the Sc atom occupying one Al site at a Σ11 (113)/[1-10] symmetric tilt grain boundary in Cu3Au-type Al$_3$Sc (substituting on the most open Al site, one antisite atom per 1.11 nm²) was studied in r²SCAN (remark: not checked against measurements), where its solute segregation energy, referenced to a substitutional site in bulk Al$_3$Sc (negative values favour segregation) equals -0.50 eV.

Within PBEsol on r2SCAN geometries, nitrogen on the oxygen site at the (10-10) inversion domain boundary (IDB*) in zinc(II) oxide (ZnO) (P6$_3$mc) (charge -1) (remark: not checked against measurements) is found to have a segregation energy at the site closest to the fault plane (negative = bound) of 0.127 eV and a ΔE$_{seg}$ (most favorable site near the fault, negative = segregation favored) of -0.043 eV.

Within ωB97M-V//ωB97X-D3(BJ), gaseous Si(NHtBu) (name: (tert-butylamido)silicon) is found to have a ΔE$_{relax}$ (cation, neutral geometry → cation geometry) of -0.16 eV.

Within rev-vdW-DF2//r2SCAN+rVV10, the removal of one surface atom as IrCl3(g) on initially bare Ir(111), after adsorbing 5.2 Cl per nm² (0.76 nm² cell) (remark: not checked against measurements; an upper bound) is found to have a ΔE$_{rem}$ (minimum over sites found, any ligands supplied by the surface) of 7.23 eV.